Computed values

Crystal	Case	Theory	Remark	Initial-state ΔBE(O 1s) vs. the O mean in the defect-free film [eV]	Initial-state O 1s core-level binding energy shift relative to the same atom in the defect-free structure [eV]
amorphous InGaZnO4	O atom (bonded to 1 In, 1 Ga and 2 Zn; 2.85 Å from the defect) at an O vacancy (charge 0; the missing O was bonded to 2 Ga and 1 Zn; nearest metals Ga at 1.4 Å, Ga at 1.5 Å, Zn at 2.8 Å, In at 2.9 Å and In at 3.4 Å)	r2SCAN meta-GGA	not checked against measurements; a learned potential made the glass; includes a lasting rearrangement of the glass; with the core hole its sign may differ	0.17	-0.29